DFT results

| compound | symmetry | system | method | remark | theoretical band gap [eV] | measured |
|---|---|---|---|---|---|---|
| NiCsBr$_3$ | P6$_3$/mmc | - | r2SCAN+U+rVV10 | - | 2.76 | - |
| Cd$_3$Pt$_4$Tb | I4/mmm | - | DFT-r2SCAN | 4f levels left out | 0.00 | - |
| MnAlSb2O6 | P-1 | - | DFT-HSE06 | - | 2.65 | - |
| K2PdBrF3 | Amm2 | - | evGW0 | - | 4.62 | - |
| α-Mg$_3$Sb$_2$ | - | start: r²SCAN | GW (G₀W₀@r2SCAN) | - | 1.01 | band gap = 0.82 eV (α, 298 K) |
| Lu$_2$RaO$_4$ | Fd$\bar{3}$m | - | r2SCAN+rVV10 | - | 2.82 | - |
| Na3SmBr6 | R-3 | - | DFT-HSE06 | 4f levels left out | 5.56 | - |
| KAuBr4 | P21/c | - | r2SCAN+rVV10 | - | 1.62 | - |
| TlHgSr$_4$LiF | P4/nmm | no spin | DFT-r2SCAN | - | 0.00 | - |
| TiZnLi$_2$O$_4$ | C222$_1$ | - | DFT-r2SCAN | - | 4.70 | - |
| KOH·4H$_2$O | Cm | - | optB86b-vdW | - | 4.68 | - |
| CuSiB6S2 | P-1 | - | DFT-HSE06 | - | 1.66 | - |
| PbK$_2$Cl$_6$ | Fm$\bar{3}$m | - | DFT-HSE06 | - | 2.22 | - |
| Zn$_2$CuCa$_2$P$_3$ | P6$_3$/mmc | - | DFT-r2SCAN | - | 0.43 | - |
| MnCuAgO$_4$ | P2/m | - | r2SCAN+U | - | 0.00 | - |
| LiFe(O2)2 | P42/n | - | DFT-HSE06 | - | 3.21 | - |
| Li3(CN2)(OCN) | P3m1 | - | DFT-r2SCAN | - | 3.24 | - |
| (CH$_4$O)(Cl$_2$) | P2$_1$ | - | DFT-r2SCAN | - | 3.23 | - |
| BaPb2TeO6 | R-3 | - | r2SCANh | - | 4.15 | - |
| Ti2SeS3 | Pm | - | DFT-HSE06 | - | 0.27 | - |
| AgTlO$_2$ | R$\bar{3}$m | - | DFT-HSE06 | - | 0.29 | - |
| Ca$_2$H$_3$Br | R$\bar{3}$m | - | DFT-HSE06 | - | 1.13 | - |
| MnLi$_3$NaH$_6$ | R$\bar{3}$m | - | DFT-r2SCAN | - | 0.63 | - |
| CoCrO$_5$As | C2/c | - | r2SCAN+U | - | 2.28 | - |